DFT results

| crystal | space group | case | theory | remark | surface energy γ [J/m^2] |
|---|---|---|---|---|---|
| trigonal intermetallic PtNi₃Cu₂Al₄ | #156 | (112̄0)-oriented surface, 6.0 Å thick layer | r2SCAN+rVV10 | - | 1.9 |
| monoclinic indium gallium arsenide (In₃Ga₂As₅) | #5 | (100)-oriented surface, 18.7 Å thick layer | DFT-LDA | doubtful: it includes the strain energy of another functional's geometry | 1.0 |
| SrNi2Ge2 | I4/mmm | (101) surface, 7.6 Å film | HSE06 hybrid DFT | doubtful: it includes the strain energy of another functional's geometry | 1.0 |
| rhombohedral intermetallic Co₄Pd | #166 | (112̄0)-oriented surface, 5.1 Å thick layer | MEAM (force field) | - | 2.1 |
| hexagonal intermetallic UCuGa | #194 | (101̄0)-oriented surface, 11.9 Å thick layer | PET-OMat-S (machine-learned potential) | - | 1.3 |
| trigonal KCaSbI₆ | #149 | (112̄0)-oriented surface, 15.7 Å thick layer | HSE06 hybrid DFT | - | 0.1 |
| monoclinic intermetallic InAuNiSn | #12 | (010)-oriented surface, 10.3 Å thick layer | MACE-MPA-0 (machine-learned potential) | - | 0.8 |
| tetragonal intermetallic Sc₅Ag₄Al | #123 | (110)-oriented surface, 7.2 Å thick layer | r2SCAN meta-GGA | - | 1.3 |
| monoclinic tantalum vanadium nitride (TaV₂N) | #12 | (001)-oriented surface, 8.4 Å thick layer | DFT (PBEsol) | - | 3.8 |
| monoclinic intermetallic YNiZn₃ | #11 | (010)-oriented surface, 8.0 Å thick layer | vdW-DF | doubtful: it includes the strain energy of another functional's geometry | 1.4 |
| orthorhombic cesium oxide (CsO) | #64 | (110)-oriented surface, 15.9 Å thick layer | PET-OMAD-S (machine-learned potential) | - | 0.2 |
| tetragonal intermetallic V₈Ir | #139 | (110)-oriented surface, 12.6 Å thick layer | DFT (PBEsol) | - | 3.1 |
| tetragonal intermetallic RhCu₄Zn₅ | #123 | (110)-oriented surface, 8.3 Å thick layer | DFT (PBEsol) | - | 1.5 |
| Cd2Zn3S2Se3 | Imm2 | (100) surface, 6.0 Å film | BEEF-vdW | doubtful: it includes the strain energy of another functional's geometry | 0.4 |
| tetragonal magnesium zinc oxide (MgZnO₂) | #115 | (100)-oriented surface, 11.3 Å thick layer | DFT-LDA | doubtful: it includes the strain energy of another functional's geometry | 1.4 |
| ZrNiSi | I4/mmm | (100) surface, 11.1 Å film | BEEF-vdW | doubtful: it includes the strain energy of another functional's geometry | 2.4 |
| hexagonal Ca₃STe₂ | #194 | (101̄0)-oriented surface, 11.0 Å thick layer | PET-OMat-S (machine-learned potential) | doubtful: the cells may differ in a second way, such as a distortion that only some of them made, so their differences needn't come from the stated change | 0.8 |
| tetragonal intermetallic NbNi₈ | #139 | (100)-oriented surface, 15.0 Å thick layer | HSE06 hybrid DFT | doubtful: it includes the strain energy of another functional's geometry | 1.5 |
| tetragonal intermetallic MgHf₂Ni₂ | #127 | (100)-oriented surface, 7.2 Å thick layer | r2SCAN+rVV10 | - | 2.3 |
| trigonal sodium copper sulfide (NaCu₄S₄) | #164 | (112̄0)-oriented surface, 5.6 Å thick layer | DFT (PBEsol) | - | 0.5 |
| tetragonal intermetallic SrPd₄In₆ | #121 | (100)-oriented surface, 10.5 Å thick layer | HSE06 hybrid DFT | doubtful: it includes the strain energy of another functional's geometry | 1.1 |
| hexagonal intermetallic La₃Pt₂CuIn₃ | #189 | (101̄0)-oriented surface, 20.0 Å thick layer | SevenNet-l3i5 (machine-learned potential) | - | 0.7 |
| orthorhombic intermetallic TiTa | #65 | (100)-oriented surface, 6.9 Å thick layer | EAM (force field) | - | 1.7 |
| TiPtSi2 | Pmn21 | (100) surface, 10.0 Å film | r2SCAN meta-GGA | doubtful: the reference from which the result counts may be unsound | 1.1 |
| monoclinic intermetallic MgPd₂Ag₆ | #12 | (100)-oriented surface, 11.5 Å thick layer | EAM (force field) | - | 1.2 |
| orthorhombic Ag₂CdSiSe₂Te₂ | #42 | (110)-oriented surface, 9.1 Å thick layer | DFT-LDA | doubtful: it includes the strain energy of another functional's geometry | 0.5 |
| tetragonal intermetallic La₄YIn₅ | #123 | (110)-oriented surface, 8.1 Å thick layer | HSE06 hybrid DFT | doubtful: it includes the strain energy of another functional's geometry | 0.9 |
| hexagonal YScCTe | #186 | (112̄0)-oriented surface, 9.2 Å thick layer | DFT (PBEsol) | - | 1.1 |
| cubic strontium rhenium fluoride (SrReF₆) | #225 | (110)-oriented surface, 9.2 Å thick layer | r2SCAN+rVV10 | doubtful: it includes the strain energy of another functional's geometry | 0.6 |
| hexagonal scandium iron indium germanide (Sc₃FeIn₃Ge₂) | #189 | (101̄0)-oriented surface, 12.2 Å thick layer | DFT (PBEsol) | - | 1.2 |
| trigonal chromium niobium molybdenum nitride (Cr₂NbMoN₄) | #156 | (112̄0)-oriented surface, 4.2 Å thick layer | DFT (PBEsol) | - | 2.7 |
| μ-Ta₇Ni₆ | - | (101̄1)-oriented surface, 4.2 Å thick layer | DFT (PBEsol) | - | 3.0 |